Simulation summary

At the PET-OMat-S (machine-learned potential) level, ScGa₂Al₃N₆ in No. 8 shows a volume of 11.6 Å³/atom.